Si, B$_{\mathrm{Si}}$–Mn$_{\mathrm{i}}$ pair, charge 0, spin 2, about Cs symmetry, nucleus: Si with 4 Si at 2.35 to 2.36 Å, 4.8 Å from the atom with the most spin, mean of 2 alike by r²SCAN on HSE06 geometries -> ∫(ρ↑ − ρ↓) dV over the atom's Voronoi cell 0.020 electrons
beta-Si$_3$N$_4$, H$_{\mathrm{i}}$–H$_{\mathrm{i}}$ pair, charge -1, spin 1/2, about Cs symmetry, nucleus: Si with 4 N at 1.74 to 1.85 Å, with the most spin, mean of 2 alike by HSE06 (remark: this charge is never the stable one) -> ∫(ρ↑ − ρ↓) dV over the atom's Voronoi cell 0.244 electrons, N$_s$↑ − N$_s$↓ in the atom's PAW sphere 0.010 electrons, PAW-sphere p spin population of the atom 0.061 electrons, d-orbital spin population in the atom's PAW sphere 0.038 electrons
4H-SiC (P63mc), interstitial H next to interstitial N, 4H polytype, charge +1, spin 1/2, about Cs symmetry, nucleus: Si with 4 C at 1.84 to 1.88 Å, 2.65 Å from the atom with the most spin, mean of 2 alike by r²SCAN on HSE06 geometries -> ∫(ρ↑ − ρ↓) dV over the atom's Voronoi cell 0.049 electrons
alpha-quartz SiO2 (P3221), Sb on Si's site, charge 0, spin 1/2, about C1 symmetry, nucleus: Si with 4 O at 1.60 to 1.63 Å, 3.08 Å from the atom with the most spin by HSE06 -> ∫(ρ↑ − ρ↓) dV over the atom's Voronoi cell 0.000 electrons, N$_s$↑ − N$_s$↓ in the atom's PAW sphere -0.001 electrons, PAW-sphere p spin population of the atom -0.002 electrons, d-orbital spin population in the atom's PAW sphere 0.001 electrons